r2SCAN+rVV10 gives a tetragonal InPS₄ (100)/tetragonal Pb₂ZrTiO₆ (110) [perovskite (100)] stack a work of separation per unit area of 0.29 J/m^2, a shortest interatomic distance across the interface of 2.76 Å and an interface dipole of -0.31 eV.